Cu2NbPd8 [#12]
functional: r2SCAN
states at the Fermi level per eV per atom of its element (Nb 4d): 0.92
states at the Fermi level per eV per atom of its element (Pd 4d): 0.27
states at the Fermi level per eV per atom of its element (Cu 3d): 0.14

MgPdSrZn [#160]
functional: r2SCAN
plasma frequency: 5.33 eV
rms Fermi velocity: 7.21 ×10⁵ m/s
resistivity times mean free path: 13.6 ×10⁻¹⁶ Ω m²
lowest plasma frequency: 3.57 eV
highest plasma frequency: 6.01 eV
resistivity times mean free path along best axis: 11.2 ×10⁻¹⁶ Ω m²

Ba5Bi2OS [#123]
functional: r2SCAN+rVV10
electron density of states mass: 0.34 m_e
effective density of conduction states at 300 K: 4.9e+18 per cm³
distance to the next conduction band: 0.29 eV
hole mass: 0.31 m_e
hole density of states mass: 0.73 m_e
effective density of valence states at 300 K: 1.6e+19 per cm³

C5H3N2S2 [#4]
functional: r2SCAN+rVV10
mean electron mass: 1.50 electron masses

cubic PbTiO3 [Pm-3m]
functional: r2SCAN
mean electron mass: 0.76 electron masses

PtRh9Ru2 [#123]
functional: r2SCAN
energy of formation: 0.0 eV per atom

Ag4Au2In3 [#2]
functional: r2SCAN
reflectance (450 nm): 74 %
reflectance (550 nm): 72 %
reflectance (633 nm): 76 %
reflectance (650 nm): 77 %

Ba3Bi2F [#63]
functional: r2SCAN+rVV10
mean Bader charge (Ba): 1.32 e
mean Bader charge (Bi): -1.53 e
mean Bader charge (F): -0.88 e